PBEsol run on GaAl11 [Amm2] finished: density of electronic states g(E) within roughly 0.4 eV on either side of the Fermi level = 0.386 states/eV per atom